Calculated properties

| compound | case | experimental value | theory | calculated E<sub>gap</sub> [eV] |
|---|---|---|---|---|
| cubic SrTiO<sub>3</sub> | -2% (001) biaxial strain | unstrained SrTiO3 (perovskite, Pm-3m): band gap 3.26 eV | PBEsol+SOC | 1.86 |